{"compound": "orthorhombic As₆NaRb₆YZr₂", "space_group": "Ibam", "method": "r²SCAN", "total magnetic moment per atom [μB per atom]": 0.00}
{"compound": "orthorhombic P₂S₃Tb₅", "space_group": "Immm", "method": "r²SCAN", "remark": "4f moments left out", "total magnetic moment per atom [μB per atom]": 0.00}
{"compound": "monoclinic MnN₂Sc", "space_group": "C2/m", "method": "r²SCAN", "remark": "the magnetic order is undecided", "total magnetic moment per atom [μB per atom]": 0.00}
{"compound": "Sr2Ge3O8", "space_group": "P-3", "method": "r²SCAN", "total magnetic moment per atom [μB per atom]": 0.00}
{"compound": "cubic InMg₃N", "space_group": "Pm-3m", "method": "r²SCAN", "total magnetic moment per atom [μB per atom]": 0.00}
{"compound": "Sc3Zr2N5", "space_group": "C2/m", "method": "r²SCAN", "total magnetic moment per atom [μB per atom]": 0.00}
{"compound": "cubic InPo", "space_group": "Pm-3m", "method": "r2SCAN+rVV10", "total magnetic moment per atom [μB per atom]": 0.00}
{"compound": "monoclinic B₆La₆O₁₈", "space_group": "Pm", "method": "r²SCAN", "total magnetic moment per atom [μB per atom]": 0.00}